Computed values

CuNi6Mo2 (P4_2/mnm) by DFT-r2SCAN → mean Bader basin volume (Mo) 13.0 Å³, mean Bader basin volume (Ni) 11.2 Å³, mean Bader basin volume (Cu) 10.9 Å³